DFT results

Q: What does DFT (r2SCAN) give for Co₄IrPtTi₂ (space group No. 123) (1/1 SL)?
A: The density of states within about 0.4 eV of the Fermi energy is 0.945 states/eV per atom.

Q: What does MGGAC give for GeSiWZr₂ (space group No. 26) (2/2 SL)?
A: The density of states within about 0.4 eV of the Fermi energy is 0.315 states/eV per atom.

Q: What does SOGGA give for AgCuIn2 (space group P-6m2)?
A: The density of states within about 0.4 eV of the Fermi energy is 0.319 states/eV per atom.

Q: What does DFT (LDA) give for NbWS4 (space group R-3m) (1 + 1 superlattice)?
A: The density of states within about 0.4 eV of the Fermi energy is 0.454 states/eV per atom.

Task: estimate the DFT (LDA) result for AuPdTi (space group No. 67) (2/2 SL).
Answer: density of states within about 0.4 eV of the Fermi energy 0.540 states/eV per atom

Q: What does DFT (PBEsol) give for AlGa (space group No. 12) (4/4 SL)?
A: The density of states within about 0.4 eV of the Fermi energy is 0.367 states/eV per atom.

Task: estimate the DFT (PBEsol) result for AuSn₂Sr (space group No. 63).
Answer: density of states within about 0.4 eV of the Fermi energy 0.343 states/eV per atom

Q: What does DFT (r2SCAN) give for tin antimonide (space group No. 53) (2/2 SL)?
A: The density of states within about 0.4 eV of the Fermi energy is 0.452 states/eV per atom.

Q: What does DFT (LDA) give for Li4ReWS6 (space group R32) (2 + 2 superlattice)?
A: The density of states within about 0.4 eV of the Fermi energy is 0.467 states/eV per atom.

Q: What does DFT (LDA) give for LaYIr2Zn (space group Pmmm) (1 + 1 superlattice)?
A: The density of states within about 0.4 eV of the Fermi energy is 0.599 states/eV per atom.

Q: What does DFT (LDA) give for CrFeInY₂ (space group No. 47) (1/1 SL)?
A: The density of states within about 0.4 eV of the Fermi energy is 0.974 states/eV per atom.

Q: What does DFT (r2SCAN) give for La2Rh4Si4ON (space group P4/mmm) (1 + 1 superlattice)?
A: The density of states within about 0.4 eV of the Fermi energy is 0.367 states/eV per atom.

Task: estimate the v2-sregTM result for CdSe₂Te (space group No. 12).
Answer: density of states within about 0.4 eV of the Fermi energy 0.141 states/eV per atom

Task: estimate the BLYP result for MoNi₃Pd₄ (space group No. 115).
Answer: density of states within about 0.4 eV of the Fermi energy 1.259 states/eV per atom

Task: estimate the DFT (r2SCAN) result for Ti2CO (space group P4/mmm).
Answer: density of states within about 0.4 eV of the Fermi energy 0.452 states/eV per atom

Q: What does DFT (LDA) give for CuLaNiSi₂ (space group No. 129)?
A: The density of states within about 0.4 eV of the Fermi energy is 0.428 states/eV per atom.

Q: What does DFT (PBEsol) give for Fe2CuCo2NiGa2 (space group P-4m2)?
A: The density of states within about 0.4 eV of the Fermi energy is 0.725 states/eV per atom, the spin polarisation in the vicinity of the Fermi level is -43.32 % and the max. atomic spin moment ms is 2.549 μB.

Q: What does DFT (PBEsol) give for NiSiGe (space group P4/mmm) (2 + 2 superlattice)?
A: The density of states within about 0.4 eV of the Fermi energy is 0.314 states/eV per atom, the modulus of rigidity (Hill average) is 42.11 GPa, the Hill Young's modulus EH is 114.7 GPa, the Poisson's ratio (Hill) is 0.362, the speed of sound (longitudinal, polycrystalline) is 5.583 km s⁻¹ and the S-wave velocity of the polycrystalline material is 2.596 km s⁻¹.

Q: What does DFT (PBEsol) give for AlNbTaW (space group No. 123) (2/2 SL)?
A: The density of states within about 0.4 eV of the Fermi energy is 0.660 states/eV per atom.

Q: What does r²SCAN-L give for PdPtZr₆ (space group No. 200)?
A: The density of states within about 0.4 eV of the Fermi energy is 1.128 states/eV per atom.

Q: What does DFT (LDA) give for AsPS₂U₂ (space group No. 129) (1/1 SL)?
A: The density of states within about 0.4 eV of the Fermi energy is 1.700 states/eV per atom, the spin polarisation in the vicinity of the Fermi level is 58.64 % and the max. atomic spin moment ms is 1.746 μB.

Task: estimate the DFT (LDA) result for Sb₂Sc₃Te (space group No. 164).
Answer: density of states within about 0.4 eV of the Fermi energy 0.446 states/eV per atom

Q: What does WC give for Mo₃NbTa₂ (space group No. 12)?
A: The density of states within about 0.4 eV of the Fermi energy is 0.713 states/eV per atom.

Task: estimate the HSE12s result for Co₃Ir₂Ni₃ (space group No. 31) (2/2 SL).
Answer: density of states within about 0.4 eV of the Fermi energy 0.269 states/eV per atom, spin polarisation in the vicinity of the Fermi level 7.23 % and max. atomic spin moment ms 2.391 μB